Simulation summary

r2SCAN gives N on S's site next to O on S's site in 2H-MoS2 in P63/mmc (2H polytype, at the measured lattice, charge -1) (remark: such values missed their lab check, which had only other elements) an initial-state contribution to the Mo 3d XPS binding-energy shift from the pristine crystal, averaged over 3 atoms 1.7 Å from the defect centre of -0.24 eV, an initial-state contribution to the S 2p XPS binding-energy shift from the pristine crystal, averaged over 4 atoms 3.4 Å from the defect centre of -0.46 eV and an initial-state contribution to the S 2p XPS binding-energy shift from the pristine crystal, averaged over 7 atoms 3.5 Å from the defect centre of -0.46 eV.